r2SCAN predicts that Ti<sub>2</sub>CuAl<sub>3</sub> in Cm has a mean atomic volume of 15.1 Å³/atom.
PBE predicts that Tl<sub>3</sub>SbO<sub>3</sub> in R3m has a mean atomic volume of 23.5 Å³/atom.
MACE-MPA-0 (machine-learned potential) predicts that ReMoO<sub>5</sub> in Cc (+2% biaxial strain in the (100) plane) has a mean atomic volume of 12.5 Å³/atom.
PET-MAD-S 1.6 (machine-learned potential) predicts that Cu<sub>2</sub>ZrWO<sub>6</sub> in R-3 has a mean atomic volume of 11.2 Å³/atom.